Computed values

B₂NP (P-3m1, No. 164) / rVV10 / lowest optical phonon at the zone centre (negative if imaginary) 18.90 cm⁻¹
SiGe (P63/mmc), +2.4% uniaxial strain along [11-20] / GFN1-xTB (tight binding) / lowest optical phonon at the zone centre (negative if imaginary) 50.03 cm⁻¹
PbSnTe₂ (P4/nmm, No. 129) / GGA-PBEsol / lowest optical phonon at the zone centre (negative if imaginary) 15.53 cm⁻¹
4H-SZn (P6₃mc, No. 186), +1.5% shear strain between [11-20] and [1-100] / GGA-PBEsol / lowest optical phonon at the zone centre (negative if imaginary) 54.95 cm⁻¹ / mean electronic relative permittivity 6.062 [experiment: unstrained SZn (phase not stated): electronic permittivity = 5.14 (298 K)]
GeMgN₂ (P3m1, No. 156) / PET-OMat-S (machine-learned potential) / lowest optical phonon at the zone centre (negative if imaginary) 142.5 cm⁻¹
cubic CsPbF3 (Pm-3m) / LDA / lowest optical phonon at the zone centre (negative if imaginary) -75.48 cm⁻¹
Pt2Hg3Sn (R3m) / PET-MAD-S 1.6 (machine-learned potential) / lowest optical phonon at the zone centre (negative if imaginary) 33.55 cm⁻¹
B2 AlCo, -1% uniaxial strain along [111] / GGA-PBE / lowest optical phonon at the zone centre (negative if imaginary) 325.4 cm⁻¹